{"formula": "amorphous SiO2 with a surface OH density of 4.1 nm⁻²", "case": "band of the symmetric C-H stretch of CH2 bonded to C and O (mixed with the symmetric C-H stretch of CH3 bonded to C; one mode per cell) at the reacting site after the step O-H* + SiMe3(OEt) → O-SiMe2(OEt)* + CH4, A_cell = 1.5 nm²", "xc": "r2SCAN+rVV10", "remark": "such values missed their lab check in r2SCAN+rVV10; one small patch, and a learned potential made the glass; the product may have lower forms", "vibrational frequency in the harmonic approximation [1/cm]": 3021, "Morse-corrected vibrational frequency [1/cm]": 2894, "harmonic wavenumber ν̃ of the deuterated analogue (D instead of H) [1/cm]": 2200}